MgPb (P4/mmm), +2.4% (001) biaxial strain; GGA-PBE; DOS within ~0.2 eV of EF: 0.455 states/eV per atom; mean carrier speed at the Fermi energy: 12.08 10⁵ m/s; mean in-plane stress σ∥ (positive = tensile): -0.005 GPa
WMoSiN (R3m), at 1.5 GPa; GGA-PBEsol; DOS within ~0.2 eV of EF: 0.594 states/eV per atom; mean carrier speed at the Fermi energy: 4.028 10⁵ m/s
HfZrNbS6 (P3m1); LDA; DOS within ~0.2 eV of EF: 0.295 states/eV per atom
TiNi (P-6m2), at 7.5 GPa; GGA-PBEsol; DOS within ~0.2 eV of EF: 1.276 states/eV per atom; mean carrier speed at the Fermi energy: 2.420 10⁵ m/s
KLaZrBiO6 (F-43m); GGA-PBEsol; DOS within ~0.2 eV of EF: 0.218 states/eV per atom
CoNiCu2 (P3m1), -2.4% biaxial strain in the (0001) plane; GGA-PBE; DOS within ~0.2 eV of EF: 0.638 states/eV per atom; spin polarization P close to the Fermi level: -34.27 %; highest spin moment of any atom: 1.644 μB
Na₂CdPb (F-43m); GGA-PBEsol; DOS within ~0.2 eV of EF: 0.180 states/eV per atom
NiCu2 (I4/mmm); GGA-PBE (remark: doubtful); DOS within ~0.2 eV of EF: 0.670 states/eV per atom
Na₂MgZn (P6₃/mmc), lattice fixed to that of Na₂MgCd; GGA-PBEsol; DOS within ~0.2 eV of EF: 0.500 states/eV per atom
FeCoTe₂, atomically thin sheet, biaxially strained in plane by +2.25%; r²SCAN (remark: doubtful); DOS within ~0.2 eV of EF: 0.465 states/eV per atom; strain energy per atom: 5.995 meV atom⁻¹; mean in-plane stress (σxx + σyy)/2 (negative in compression): 1.461 N/m
iridium ditelluride (IrTe₂) (C2/m), +1% (001) biaxial strain; r²SCAN; DOS within ~0.2 eV of EF: 0.191 states/eV per atom; strain energy per atom: 2.993 meV atom⁻¹; mean in-plane stress σ∥ (positive = tensile): 1.980 GPa
Ga4C (P-43m); rev-vdW-DF2; DOS within ~0.2 eV of EF: 0.327 states/eV per atom
Ta₅WN₃ (Cm), -2% (100) biaxial strain; SCAN; DOS within ~0.2 eV of EF: 0.406 states/eV per atom
ReSSe, atomically thin sheet; GGA-PBEsol; DOS within ~0.2 eV of EF: 0.537 states/eV per atom; in-plane ⟨Y2D⟩: 132.1 N/m
VSnS₄ (P-3m1); PBE+D3(BJ) (remark: doubtful); DOS within ~0.2 eV of EF: 0.302 states/eV per atom; spin polarization P close to the Fermi level: 90.76 %
PdPtSbSn (P3m1), on the lattice of PdPtSbBi; revTPSS; DOS within ~0.2 eV of EF: 0.463 states/eV per atom; mean carrier speed at the Fermi energy: 7.072 10⁵ m/s
tantalum diselenide (TaSe₂), atomically thin sheet, uniaxial strain εxx = -3%, x ∥ shortest lattice vector; LDA; DOS within ~0.2 eV of EF: 0.800 states/eV per atom; strain energy per atom: 10.12 meV atom⁻¹; 2D uniaxial stress σ (positive in tension): -3.172 N/m
C49 zirconium disilicide, -0.5% (001) biaxial strain; r²SCAN; DOS within ~0.2 eV of EF: 0.190 states/eV per atom
Pt₅HgP (P4/mmm); revTPSS; DOS within ~0.2 eV of EF: 0.444 states/eV per atom
GaVC2 (P3m1), +1.5% uniaxial strain along [0001]; GGA-PBEsol; DOS within ~0.2 eV of EF: 0.282 states/eV per atom; strain energy per atom: 0.651 meV atom⁻¹; uniaxial stress σ (positive in tension): 1.173 GPa
Heusler Co₂MnSb; GGA-PBEsol (remark: doubtful); DOS within ~0.2 eV of EF: 0.527 states/eV per atom; spin polarization P close to the Fermi level: -15.11 %
Ga₃AsSb₂ (P3m1); SCAN (remark: doubtful); DOS within ~0.2 eV of EF: 0.034 states/eV per atom
In₂NAs (P3m1); GGA-PBEsol; DOS within ~0.2 eV of EF: 0.199 states/eV per atom; mean carrier speed at the Fermi energy: 3.556 10⁵ m/s
TiCu (P-6m2); r²SCAN; DOS within ~0.2 eV of EF: 1.099 states/eV per atom; mean carrier speed at the Fermi energy: 2.897 10⁵ m/s
LaGa₆ (Pm-3m); WC (remark: doubtful: differences from other cells or methods may come from unequal k-meshes, smearings or other settings); DOS within ~0.2 eV of EF: 0.848 states/eV per atom
CuScSe2 (I41/amd); WC; DOS within ~0.2 eV of EF: 0.242 states/eV per atom
TlNbGe₂ (P6₃mc); GGA-PBEsol; DOS within ~0.2 eV of EF: 0.480 states/eV per atom
PtPdNi2 (C2/m); WC; DOS within ~0.2 eV of EF: 1.466 states/eV per atom; mean carrier speed at the Fermi energy: 2.616 10⁵ m/s; spin polarization P close to the Fermi level: -70.56 %; highest spin moment of any atom: 0.830 μB
YAl₂Si₂ (P-3m1), ε_[1-100] = +2.4%, uniaxial; GGA-PBE; DOS within ~0.2 eV of EF: 0.309 states/eV per atom; strain energy per atom: 3.267 meV atom⁻¹; uniaxial stress σ (positive in tension): 2.198 GPa
Sr₂RuSnO₆ (I4/m), ε_[110] = +4.5%, uniaxial; GGA-PBEsol; DOS within ~0.2 eV of EF: 0.425 states/eV per atom; spin polarization P close to the Fermi level: -99.31 %; highest spin moment of any atom: 1.387 μB; strain energy per atom: 15.07 meV atom⁻¹; uniaxial stress σ (positive in tension): 8.452 GPa
PbRuSb₂ (R3m), at 4 gigapascals; GGA-PBEsol; DOS within ~0.2 eV of EF: 0.724 states/eV per atom; mean carrier speed at the Fermi energy: 4.536 10⁵ m/s
TaMoIrCo₅ (Amm2), +3% (001) biaxial strain; GGA-PBEsol; DOS within ~0.2 eV of EF: 0.900 states/eV per atom; spin polarization P close to the Fermi level: 3.20 %; highest spin moment of any atom: 0.759 μB